First-principles data

* As$_2$Mg$_4$Se [P$\bar{6}$m2]: r2SCAN m$_e$* 0.16 m0
* Ba2ScTaO6 [P4/mmm]: r2SCAN (remark: doubtful) m$_e$* 0.46 m0
* Al$_6$GaN$_8$Sc [C2/m]: PBEsol m$_e$* 0.64 m0
* Ca$_3$P$_2$ [P$\bar{3}$m1], +1% uniaxial strain along [11-20]: PBEsol m$_e$* 0.53 m0